DFT results

DFT (LDA) run on HfZrW2Mo2 (space group Imm2, No. 44) (remark: doubtful: it includes the strain energy of another functional's geometry) finished: formation energy = -0.14 eV/atom
PW91 run on TiGe (space group P63/mmc) finished: density of states within about 0.2 eV of the Fermi level = 0.293 states/eV per atom, mean Fermi velocity = 3.261 10⁵ m/s
PBE+U run on AgCrF3 (space group I4/mcm, No. 140), non-spin-polarized finished: density of states within about 0.2 eV of the Fermi level = 0.951 states/eV per atom
DFT (PBEsol) run on ScTaPd6 (space group P4/mmm, No. 123), +1.5% axial strain in the [001] direction finished: volume = 15.2 Å³/atom